Simulation summary

r2SCAN predicts that CN<sub>2</sub>OZr<sub>4</sub> (Cmmm) has a v<sub>t</sub> (polycrystal) of 4.415 km/s and a Debye temperature derived from elastic moduli of 631.2 K.
MACE-MPA-0 (machine-learned potential) gives a neutral Pd vacancy in Y3RhPd2InSn2 (Cm) (27-atom cell, from the pure elements) (remark: doubtful: it relaxed to a cell whose proportions differ from the given one's by over 8%) a formation energy E<sub>f</sub> of 2.12 eV.
PBEsol predicts that Te<sub>Si</sub> (site 1 of 3) in 6H-CSi (P6<sub>3</sub>mc) (substitution level 1/24) (remark: doubtful) has a total magnetic moment per cell of 0.336 Bohr magnetons and a max. atomic spin moment m<sub>s</sub> of 0.019 Bohr magnetons.
optB86b-vdW predicts that neutral v<sub>Se</sub> (site 3 of 4) in Cd<sub>5</sub>PbSe<sub>6</sub> (R3) (supercell size: 24 atoms, reference: pure elements) (remark: doubtful: it includes the strain energy of another functional's geometry) has a formation energy E<sub>f</sub> of 2.20 eV.
HSE06 gives CeCs<sub>2</sub>I<sub>6</sub>(111) (Fm-3m) (13.6 Å slab) a theoretical E<sub>g</sub> of 1.93 eV.
r2SCAN+rVV10 gives BaSc4Al5 (P4/mmm) (remark: doubtful: it includes the strain energy of another functional's geometry) an E<sub>f</sub> of -0.39 eV per atom.
HSE06 gives AgAuCl<sub>2</sub>Cs<sub>2</sub>F<sub>4</sub> (Fmmm) a D<sub>calc</sub> of 4.859 g/cm^3, a mean nearest-neighbor separation of 2.373 Å, a cell parameter a of 9.483 Å, a lattice parameter b of 9.953 Å and a cell length c of 10.39 Å.
HSE06+D3 gives Al<sub>2</sub>MgSe<sub>4</sub> (R-3m) a cell parameter a of 3.868 Å, a cell length c of 39.08 Å, a D<sub>calc</sub> of 3.878 g/cm^3, a mean nearest-neighbor separation of 2.387 Å and an avg. interlayer spacing of 13.03 Å.
BEEF-vdW gives Al<sub>Ge</sub> in Fe<sub>2</sub>GePt<sub>5</sub> (Pbam) (substitution level 1/4) a mean density of states in a window of roughly ±0.4 eV centred on E<sub>F</sub> of 0.925 states/eV per atom, a total magnetic moment per cell of 0.000 Bohr magnetons and a max. atomic spin moment m<sub>s</sub> of 3.061 Bohr magnetons.
PBEsol gives neutral v<sub>Hf</sub> in HfRh<sub>2</sub>Y<sub>2</sub> (P4/mbm) (supercell size: 30 atoms, reference: pure elements) a formation energy E<sub>f</sub> of 1.93 eV.
r2SCAN predicts that C<sub>2</sub>TiV(11-20) (P6<sub>3</sub>/mmc) (7.4 Å slab) (remark: doubtful: the cells may be in different spin or electronic states, so their differences needn't come from the stated change) has a mean density of states in a window of roughly ±0.2 eV centred on E<sub>F</sub> of 0.375 states/eV per atom.
HSE06 gives AlCoTi(100) (I4mm) (5.6 Å slab) a total magnetic moment per atom of 0.68 μB/atom.
r2SCAN gives Ga<sub>Cd</sub> (site 3 of 3) in Cd<sub>3</sub>MgO<sub>8</sub>Zn<sub>4</sub> (Pm) (substitution level 1/6) a theoretical largest energy gap near the Fermi level of 0.634 eV and a theoretical E<sub>LUMO</sub> − E<sub>HOMO</sub> of 0.000 eV.
MACE-MPA-0 (machine-learned potential) gives Co<sub>4</sub>IrNi (C2) a mean atomic volume of 11.7 Å^3/atom.
HSE06 predicts that CuGe<sub>2</sub>Pd<sub>8</sub>(001) (Immm) (17.2 Å slab) has a theoretical E<sub>g</sub> of 0.00 eV.
r2SCAN+D3(BJ)-ATM gives MgZrPd2 (Fm-3m) a mean density of states in a window of roughly ±0.2 eV centred on E<sub>F</sub> of 0.605 states/eV per atom and an average electron speed at the Fermi level of 5.478 10⁵ m/s.
PBEsol predicts that Ir<sub>Nb</sub> (5-fold site) in tetragonal N<sub>3</sub>Nb<sub>4</sub> (substitution level 1/20) has a substitution energy of 3.85 eV.
HISS predicts that S<sub>Se</sub> (next to 4 Ca and 2 Y) in CaSe<sub>2</sub>Y (P4/mmm) (dopant: S, 5%) has a mean density of states in a window of roughly ±0.4 eV centred on E<sub>F</sub> of 0.252 states/eV per atom.
r2SCAN gives CuGa<sub>3</sub>In(100) (P2<sub>1</sub>/m) (11.9 Å slab) a work function Φ of 4.35 eV.
MACE-MPA-0 (machine-learned potential) predicts that O<sub>6</sub>Ru<sub>2</sub>Zn (P4<sub>2</sub>/mnm) (remark: without LO-TO splitting) has a highest-frequency Γ mode without LO–TO splitting of 625 cm⁻¹.
HSE06 predicts that CuGe<sub>2</sub>Hf<sub>2</sub>(010) (C2/m) (7.6 Å slab) has a work function Φ of 4.31 eV.
SevenNet-0 (machine-learned potential) gives Mn4Rh8Al3Si (Pm-3m) a bulk modulus of 216 GPa.
LDA predicts that ClNiO<sub>3</sub>Sr<sub>2</sub>(100) (P4/nmm) (5.7 Å slab) (remark: doubtful: it includes the strain energy of another functional's geometry) has an E<sub>surf</sub> of 1.19 J/m2.
HISS predicts that Al<sub>2</sub>Au<sub>3</sub>(10-11) (R-3m) (10.5 Å slab) has a work function Φ of 4.57 eV.
LDA predicts that AuCu<sub>4</sub>(010) (Immm) (3.5 Å slab) has a theoretical E<sub>g</sub> of 0.00 eV.
PBEsol predicts that F<sub>3</sub>N<sub>2</sub>OSr<sub>6</sub>(010) (C2/m) (11.1 Å slab) has a mean nearest-neighbor separation of 2.446 Å, a distance between the top and bottom atomic planes of the slab of 9.611 Å and a smallest interatomic separation of 2.346 Å.
As measured, Mn4N (Pm-3m) has an ordered moment of 3.8 μB (for Mn, 1a site). LDA predicts that antiperovskite Mn<sub>4</sub>N (Pm-3m) has a mean density of states in a window of roughly ±0.4 eV centred on E<sub>F</sub> of 1.087 states/eV per atom, an electron spin polarization in an energy window around E<sub>F</sub> of 0.31 % and a max. atomic spin moment m<sub>s</sub> of 3.889 Bohr magnetons.
r2SCAN predicts that Al<sub>B</sub> in B<sub>2</sub>F<sub>8</sub>Sr (C2/m) (substitution level 1/8) has a cell parameter a of 11.92 Å, a lattice parameter b of 4.960 Å, a cell length c of 4.687 Å, an average distance from the impurity site to the 4 nearest atoms of 1.675 Å and a relative change in volume per atom of 3.245 %.
BLYP predicts that GaGe<sub>2</sub>Ir(110) (Cmcm) (10.7 Å slab) (remark: doubtful: it includes the strain energy of another functional's geometry) has an E<sub>surf</sub> of 0.70 J/m2.
r2SCAN gives Li<sub>Zn</sub> in AgSi<sub>2</sub>SrZn (I-4m2) (substitution level 1/5) a substitution energy of -0.30 eV.
PBEsol gives Pb substituting for Ga in Co5Ni2Ga (Amm2) (1 in 4) a substitution energy of 2.62 eV.
r2SCAN gives Pb4Sn4Se2Te3S3 (Pm) a strong optical absorption onset E<sub>onset</sub> at 10 μm⁻¹ of 1.155 eV, a spectral reflectance at 589 nm of 56.25 %, an optical constant n at 589 nm of 4.895, an imaginary part of the refractive index at 589 nm of 3.162, an optical constant n at 193 nm of 1.215 and an imaginary part of the refractive index at 193 nm of 1.705.